Simulation summary

compound; symmetry; method; remark; E_form [eV/atom]; experiment
LaPdGa; P-6m2; DFT (LDA); -; -0.8; -
Y4CuZn2Ga; R-3m; hybrid DFT (HSE06); doubtful: it includes the strain energy of another functional's geometry; -0.4; -
NbGe; P2_13; DFT (r2SCAN); -; -0.4; -
antiperovskite Sr3SnO; Pm-3m; vdW-DF-cx; doubtful: it includes the strain energy of another functional's geometry; -1.7; -
CaMgCu; P21/c; DFT (PBEsol); -; -0.1; -
NbPdTe2; P2_1/c; SevenNet-l3i5 (machine-learned potential); doubtful: it includes the strain energy of another functional's geometry; -0.5; -
LaAlB2O6; R-3; DFT (r2SCAN); -; -3.2; -
MnAg3Se4; I-42m; DFT (PBEsol); -; -0.1; -
ZnGe2O5; C2/c; DFT (r2SCAN); -; -1.8; -
Cs2CdGeS2O2; C2; DFT (LDA); doubtful: it includes the strain energy of another functional's geometry; -1.3; -
TiRu5Al4; P4/mmm; DFT (PBEsol); -; -0.7; -
Hf2ZrPdNiCuAl3; Pm; rVV10; doubtful: it includes the strain energy of another functional's geometry; -0.6; -
In3Ga3SSe5; Cm; mBEEF; doubtful: it includes the strain energy of another functional's geometry; -0.6; -
ZnSiO3; R3c; MACE-MPA-0 (machine-learned potential); -; -2.1; ZnSiO3 (phase not stated): formation enthalpy = -306.95 kcal/mol (298 K)
As3SeS2Cl3; R3; HSE06+D3(BJ); -; -0.4; -
PdSnSe4; P2_1/c; DFT (PBEsol); -; -0.2; -
PtAuAg2; R-3m; r²SCAN+rVV10; doubtful: it includes the strain energy of another functional's geometry; -0.1; -
HfMnIrRh; F-43m; r²SCAN-L; doubtful: it includes the strain energy of another functional's geometry; -0.7; -
Sn3As2S6; P-3; DFT (PBEsol); -; -0.3; -
Mg5Bi; R32; MACE-MPA-0 (machine-learned potential); -; 0.0; -
Sc3Te; Cmcm; SevenNet-l3i5 (machine-learned potential); -; -0.6; -
CaYAuSn; F-43m; SCAN+rVV10; doubtful: it includes the strain energy of another functional's geometry; -0.9; -
MnAg8; I4/mmm; BEEF-vdW; doubtful: it includes the strain energy of another functional's geometry; 0.1; -
W6Ag; R-3; PET-OMat-S (machine-learned potential); -; 0.3; -